DFT results

We ran r2SCAN on HSE06 geometries on the Si_Ga–V_Ga complex in gallium monoarsenide (GaAs) (charge -1, spin 1/2, about C1 symmetry, nucleus: As with 4 Ga at 2.45 to 2.48 Å, 4.08 Å from the atom with the most spin) and found that its net spin on the atom (in its Voronoi cell) is 0.042 electrons. When the ligand transfer F* + SnCl2 → Cl* + SnFCl, which hands Cl to a top Hf atom (originally bonded to 5 F and 3 O) on fluorinated m-HfO2(-111), F areal density 18.3 × 10¹⁴ cm⁻² (1.31 nm² slab cell) is calculated with rev-vdW-DF2//r2SCAN+rVV10 (remark: r2SCAN+rVV10 missed its lab check on barriers; a lower path may exist; the barrier may be largely the molecule's release from another site; the products lie above the transition state; the saddle covers only part of the step; the starting site has a lower form; the surface is metastable, as it has a lower form), the activation barrier (from the adsorbed state) is 0.82 eV and the transition-state energy (relative to the separated reactants) is -0.04 eV. When an O atom (bonded to 1 In, 1 Ga and 1 Zn; 2.96 Å from the defect) at an O vacancy (charge +2; the missing O was bonded to 2 In, 1 Ga and 1 Zn; nearest metals In at 2.1 Å, Zn at 2.3 Å, Ga at 2.5 Å, In at 2.7 Å and In at 3.4 Å) in amorphous oxide with a metal composition of In:Ga:Zn = 4:2:3 is calculated with HSE06 on r2SCAN geometries (remark: such values missed their lab check; a learned potential made the glass), the quadrupole coupling C_Q of ¹⁷O is -5.65 MHz. We ran r²SCAN on an O atom (bonded to 1 In, 1 Ga and 1 Zn; 3.54 Å from the defect) at interstitial H (charge -1; as H on metal; nearest metals Ga at 1.6 Å, Zn at 2.2 Å, Zn at 2.6 Å, Ga at 3.1 Å and Ga at 3.2 Å) in amorphous In-Ga-Zn oxide (In:Ga:Zn = 1:2:1) (remark: not checked against measurements; a learned potential made the glass; usually not the lowest form at this charge; includes a lasting rearrangement of the glass; without the cell's charged background, about 0.2 eV higher per unit of positive charge; with the core hole its sign may differ) and found that its initial-state O 1s binding-energy shift (relative to its element's mean in the defect-free film) is -0.04 eV and its initial-state O 1s binding-energy shift (relative to the same atom without the defect) is 0.11 eV.